1. a single Ta adatom on graphene: rev-vdW-DF2 (remark: the same calculation in r2SCAN+rVV10 missed its lab check on barriers) Ed (hopping, easiest direction) 0.647 eV
2. CCHCO/Ru(0001): optB88-vdW//rev-vdW-DF2 (remark: the same calculation in rev-vdW-DF2 missed its lab check) formation energy relative to CH₄(g), H₂O(g) and H₂(g) 3.17 eV